Calculated properties

| formula | system | method | remark | result |
|---|---|---|---|---|
| amorphous SiO2 with 4.1 OH/nm² | bis(tert-butylimido)bis(dimethylamido)molybdenum adsorbed on a full inhibitor layer of trimethoxy(propyl)silane (bound by Si(nPr)(OMe)3 + H* → SiC5H13O2* + CH4O; 2.8 per nm²), 1.45 nm² of surface per supercell | transition-state theory on optB88-vdW//r2SCAN+rVV10 | not checked against measurements; one patch of a glass that a learned potential made; the slab has a lower form; with estimated vibrations | molecular desorption activation energy from the local Arrhenius slope at 250 °C 1.01 eV; log10 of the rate constant for non-dissociative desorption in s⁻¹ at 150 °C 7.7; log10 of the rate constant for non-dissociative desorption in s⁻¹ at 250 °C 10.0; log10 of the rate constant for non-dissociative desorption in s⁻¹ at 350 °C 11.6 |
| amorphous Ta2O5 with 4.7 OH per nm² | bis(ethylcyclopentadienyl)ruthenium adsorbed on a full inhibitor layer of aniline (bound by aniline + OH* → C6H6N* + H2O; 3.9 per nm²), less one molecule per cell,, 1.27 nm² cell | transition-state theory on rev-vdW-DF2//r2SCAN+rVV10 | not checked against measurements; crowded by its periodic images; one patch of a glass that a learned potential made; the slab has a lower form; with estimated vibrations | molecular desorption activation energy from the local Arrhenius slope at 250 °C 0.55 eV; log10 of the rate constant for non-dissociative desorption in s⁻¹ at 150 °C 11.7; log10 of the rate constant for non-dissociative desorption in s⁻¹ at 250 °C 13.0 |
| amorphous TiO2 with 4.1 OH/nm² | tricarbonyl(trimethylenemethane)ruthenium adsorbed on a full inhibitor layer of acetic acid (bound by AcOH + OH* → C2H3O2* + H2O; 4.1 per nm²), less one molecule per cell,, 1.46 nm² of surface per supercell | transition-state theory on rev-vdW-DF2//r2SCAN+rVV10 | not checked against measurements; one patch of a glass that a learned potential made; with estimated vibrations | molecular desorption activation energy from the local Arrhenius slope at 250 °C 0.58 eV; log10 of the rate constant for non-dissociative desorption in s⁻¹ at 150 °C 10.6; log10 of the rate constant for non-dissociative desorption in s⁻¹ at 250 °C 12.0; log10 of the rate constant for non-dissociative desorption in s⁻¹ at 350 °C 12.8 |
| Mo (110), bare | trimethoxy(phenyl)silane adsorbed, 1.12 nm² of surface per supercell | transition-state theory on rev-vdW-DF2//r2SCAN+rVV10 | this method missed its lab check on desorption; crowded by its periodic images | molecular desorption activation energy from the local Arrhenius slope at 250 °C 4.02 eV; log10 of the rate constant for non-dissociative desorption in s⁻¹ at 150 °C -26.8; log10 of the rate constant for non-dissociative desorption in s⁻¹ at 250 °C -17.6; log10 of the rate constant for non-dissociative desorption in s⁻¹ at 350 °C -11.4; log10 of the rate constant for non-dissociative desorption in s⁻¹ at 450 °C -7.0 |
| Cu (111), bare | tricarbonyl(cycloheptatriene)molybdenum adsorbed, 0.88 nm² of surface per supercell | transition-state theory on optB88-vdW//r2SCAN+rVV10 | not checked against measurements; the adsorbed molecule has a nearly broken bond | molecular desorption activation energy from the local Arrhenius slope at 250 °C 0.85 eV; log10 of the rate constant for non-dissociative desorption in s⁻¹ at 150 °C 8.3; log10 of the rate constant for non-dissociative desorption in s⁻¹ at 250 °C 10.3; log10 of the rate constant for non-dissociative desorption in s⁻¹ at 350 °C 11.6; log10 of the rate constant for non-dissociative desorption in s⁻¹ at 450 °C 12.5 |
| bare Si(100), with buckled dimers (p(2×2)) | SnCl4 adsorbed, 1.18 nm² cell | transition-state theory on rev-vdW-DF2//r2SCAN+rVV10 | this method missed its lab check on desorption; a lower, reacted state exists | molecular desorption activation energy from the local Arrhenius slope at 250 °C 0.47 eV; log10 of the rate constant for non-dissociative desorption in s⁻¹ at 150 °C 9.9; log10 of the rate constant for non-dissociative desorption in s⁻¹ at 250 °C 11.0; log10 of the rate constant for non-dissociative desorption in s⁻¹ at 350 °C 11.7; log10 of the rate constant for non-dissociative desorption in s⁻¹ at 450 °C 12.2 |
| Ru (0001), bare | (cyclopentadienyl)tris(dimethylamido)hafnium adsorbed on a full inhibitor layer of butylphosphonic acid (bound by BuPO3H2 → PC4H10O3* + ½ H2; 5.7 per nm²), 1.57 nm² of surface per supercell | transition-state theory on r2SCAN+rVV10 | not checked against measurements; the reference layer relaxed to a lower form; with estimated vibrations | molecular desorption activation energy from the local Arrhenius slope at 250 °C 0.64 eV; log10 of the attempt frequency for molecular desorption in s⁻¹ at 250 °C 19.1; log10 of the rate constant for non-dissociative desorption in s⁻¹ at 150 °C 11.5; log10 of the rate constant for non-dissociative desorption in s⁻¹ at 250 °C 13.0 |
| amorphous Si3N4 with 4.3 NH2 and 4.3 NH per nm² | dichlorodimethylsilane adsorbed, 1.16 nm² cell | transition-state theory on ωB97M-V//r2SCAN+rVV10 | not checked against measurements; one patch of a glass that a learned potential made; the slab has a lower form | molecular desorption activation energy from the local Arrhenius slope at 250 °C 0.57 eV; log10 of the rate constant for non-dissociative desorption in s⁻¹ at 150 °C 10.6; log10 of the rate constant for non-dissociative desorption in s⁻¹ at 250 °C 11.9; log10 of the rate constant for non-dissociative desorption in s⁻¹ at 350 °C 12.7 |